[PBEsol on r2SCAN geometries] Ti₃SiC₂ (space group P6₃/mmc, no. 194), vacancy-assisted Nb migration, replacing silicon, with a silicon-site vacancy as its partner (remark: not checked against measurements; activation energies built on it missed their lab check): migration barrier (within the (001) plane) = 0.99 eV, top of the highest hop in which the guest moves (above the lowest guest-vacancy pair) = 0.99 eV
[r2SCAN] theta-Al₂O₃, Sb diffusing interstitially, path: the lowest for long-range travel along one line, charge -1 (remark: not checked against measurements): migration barrier = 0.32 eV, migration volume (positive if pressure raises the barrier) = 3.4 Å³, slope of the migration barrier with tensile biaxial strain in the (001) plane = -7 meV/%, slope of the migration barrier with tensile strain under uniaxial stress along [100] = -3 meV/%
[PBEsol] rutile GeO₂, O-vacancy-assisted migration of O-site Cl, path: the lowest for long-range travel, charge +3 (remark: the pair may not be bound; not checked against measurements): migration barrier = 1.67 eV
[optB86b-vdW on r2SCAN geometries] NiSi₂ (space group Fm3̄m, no. 225), Zn diffusing interstitially (remark: not checked against measurements): migration barrier (in all three dimensions) = 1.01 eV, solution energy at the highest saddle (against bulk Zn) = 4.34 eV
[RPBE] diffusion of the pair of substitutional Zn and a vacancy on Si sites in bulk tetragonal MoSi2 (remark: the same calculation in r2SCAN missed its lab check): migration barrier = 0.58 eV
[r2SCAN] HfN (space group Fm3̄m, no. 225), vacancy-assisted Ga migration, replacing nitrogen, with a nitrogen-site vacancy as its partner (remark: not checked against measurements; activation energies built on it missed their lab check): migration barrier (in all three dimensions) = 3.43 eV, top of the highest hop in which the guest moves (above the lowest guest-vacancy pair) = 3.43 eV
[RPBE] diffusion of the pair of substitutional C and a vacancy on Si sites in bulk tetragonal WSi2 (remark: the same calculation in r2SCAN missed its lab check): migration barrier = 1.79 eV
[PBEsol] the Si adatom on Ni/Si-terminated δ-Ni2Si(001), ideal cut, lowest-energy termination (remark: the same calculation in r2SCAN missed its lab check on pure metals' adatoms; its lowest form is Si on Ni's site plus Ni adatom; this ideal face wouldn't be stable in equilibrium): migration barrier (along [010]) = 0.63 eV, activation energy of diffusion, formation plus migration (along [010], stoichiometric crystal at 300 °C) = 1.44 eV, migration barrier counted from the lowest metastable state on its path (along [010]) = 0.63 eV, saddle-point energy relative to the unreconstructed defect (along [010]) = 0.58 eV, migration barrier (across [010]) = 0.82 eV, activation energy of diffusion, formation plus migration (across [010], stoichiometric crystal at 300 °C) = 1.63 eV
[r2SCAN] Ti₂CN (space group I4₁/amd, no. 141), Sb diffusing interstitially, alloy with an ordered atomic arrangement (remark: not checked against measurements): migration barrier (within the (001) plane) = 3.92 eV, upper bound on the migration barrier (in all three dimensions) = 3.97 eV, solution energy at the highest saddle (against bulk Sb) = 16.33 eV, energy of the true interstitial above the lowest form, where it takes a host atom's site = 2.79 eV, migration barrier as a true interstitial, never resting on a host atom's site = 1.14 eV
[r2SCAN] Rh (space group Fm3̄m, no. 225), vacancy-assisted Sc migration, replacing rhodium, with a rhodium-site vacancy as its partner (remark: not checked against measurements): migration barrier (in all three dimensions) = 1.79 eV, top of the highest hop in which the guest moves (above the lowest guest-vacancy pair) = 0.70 eV, solute-vacancy binding energy (positive if they attract) = 0.12 eV
[optB86b-vdW on r2SCAN geometries] RuSi (space group Pm3̄m, no. 221), vacancy-assisted Be migration, replacing ruthenium, with a ruthenium-site vacancy as its partner (remark: not checked against measurements; an upper bound; activation energies built on it missed their lab check): migration barrier (in all three dimensions) = 3.05 eV, top of the highest hop in which the guest moves (above the lowest guest-vacancy pair) = 1.00 eV
[r2SCAN] ZrB₂ (space group P6/mmm, no. 191), vacancy-assisted Sc migration, replacing zirconium, with a zirconium-site vacancy as its partner (remark: not checked against measurements; activation energies built on it missed their lab check): migration barrier (within the (001) plane) = 5.89 eV, upper bound on the migration barrier (in all three dimensions) = 8.37 eV, top of the highest hop in which the guest moves (above the lowest guest-vacancy pair) = 4.83 eV